{"formula": "nickel", "sg": "Fm-3m, #225", "case": "interstitial S diffusion, FM order, H2S/H2 atmosphere with 1 bar of each gas, extrapolated from the dilute limit with compound formation suppressed", "xc": "r2SCAN + harmonic transition-state theory on rescaled RPBE geometries and vibrations", "remark": "not checked against measurements; this functional tends to overestimate metals' moments", "log₁₀[Φ/(atoms m⁻¹ s⁻¹)] at 100 °C": -30.0, "log₁₀[Φ/(atoms m⁻¹ s⁻¹)] at 400 °C": -7.4, "log₁₀[Φ/(atoms m⁻¹ s⁻¹)] at 800 °C": 3.2}